Li<sub>4</sub>Al<sub>3</sub>Hf<sub>3</sub>O<sub>12</sub>Cl (space group P-43n) was studied in r2SCAN, where its magnetic moment equals 0.0 μB per atom.
Rb2KVCl5 (space group P4/mmm) was studied in PBEsol, where its magnetic moment equals 0.0 μB per atom.
LuAuO<sub>2</sub> (space group P6<sub>3</sub>/mmc) was studied in r2SCANh, where its magnetic moment equals 0.0 μB per atom.
La<sub>2</sub>Te (space group I4/mmm) was studied in r2SCAN+rVV10, where its magnetic moment equals 0.0 μB per atom.
Within r2SCAN+rVV10, CsHg<sub>2</sub> (space group Imma) is found to have a magnetic moment of 0.0 μB per atom.
MgSeO4 (space group Cmcm) was studied in PBE, where its magnetic moment equals 0.0 μB per atom.
Within r2SCAN+rVV10, LiMoS<sub>2</sub> (space group P-1) is found to have a magnetic moment of 0.0 μB per atom.
Within r2SCAN, K<sub>4</sub>Cu<sub>2</sub>Sb<sub>3</sub>Te<sub>8</sub> (space group R-3m) is found to have a magnetic moment of 0.0 μB per atom.
TlOCl (space group P4/nmm) was studied in optB86b-vdW, where its magnetic moment equals 0.0 μB per atom.
Within optB86b-vdW, SrMgSn (space group P63mc) is found to have a magnetic moment of 0.0 μB per atom.
Eu<sub>6</sub>Sn<sub>2</sub>NF (space group Fm-3m) was studied in r2SCAN, where its magnetic moment equals 4.2 μB per atom.
Within HSEsol, Ca<sub>2</sub>CuZn<sub>2</sub>P<sub>3</sub> (space group P6<sub>3</sub>/mmc) is found to have a magnetic moment of 0.0 μB per atom.
Within r2SCAN+D4, H2SeO3 (space group P212121) is found to have a magnetic moment of 0.0 μB per atom.
Within r2SCAN, Mn<sub>2</sub>Ag<sub>15</sub>O<sub>3</sub> (space group Cm) is found to have a magnetic moment of 0.0 μB per atom.
Within PBEsol, Ni6Ge2P (space group P-62m) is found to have a magnetic moment of 0.0 μB per atom.
Tl<sub>3</sub>Ni<sub>2</sub>MnCl<sub>9</sub> (space group Cmmm) was studied in r2SCAN+U+rVV10, where its magnetic moment equals 0.0 μB per atom.
BaAu<sub>2</sub>Zn<sub>3</sub> (space group Cmcm) was studied in r2SCAN, where its magnetic moment equals 0.0 μB per atom.
Within r2SCAN, CsCo2O6 (space group Fd-3m) is found to have a magnetic moment of 0.6 μB per atom.
Within PBE, AcTe<sub>2</sub> (space group P4/nmm) is found to have a magnetic moment of 0.0 μB per atom.
LiNi<sub>3</sub>C (space group Pm-3m) was studied in PBE, where its magnetic moment equals 0.1 μB per atom.
Within PBE, ZrVGe (space group P4/nmm) is found to have a magnetic moment of 0.0 μB per atom.
Within PBE+U, CrAsO<sub>4</sub> (space group P-42<sub>1</sub>m) is found to have a magnetic moment of 0.0 μB per atom.
Within r2SCAN+D4, BiAu3S3 (space group R3c) is found to have a magnetic moment of 0.0 μB per atom.
Tl<sub>4</sub>PbTe<sub>3</sub> (space group I4/mcm) was studied in r2SCAN, where its magnetic moment equals 0.0 μB per atom.